compound; space group; system; theory; result
BiTeF; P63mc, hexagonal; biaxially strained by -2% in the (0001) plane; AM05; theoretical smallest direct gap 1.562 eV
YGaF6; Fm-3m, cubic; biaxially strained by -2% in the (001) plane; DD-r2SCANH; theoretical energy band gap 13.2 eV